DFT results

| compound | symmetry | theory | remark | highest zone-center phonon [cm-1] |
|---|---|---|---|---|
| V₂MoO₆ | P3̄1m, trigonal | MACE-MPA-0 (machine-learned potential) | without LO-TO splitting | 448 |
| SrPdAs₂O₆ | R3m, rhombohedral | MACE-MPA-0 (machine-learned potential) | without LO-TO splitting | 726 |